Simulation summary

Mg2CdHgSe4 (Pm, monoclinic) (+1.5% equibiaxial strain in (100)) was studied in r2SCAN meta-GGA, where its V/N equals 29.4 Å³/atom.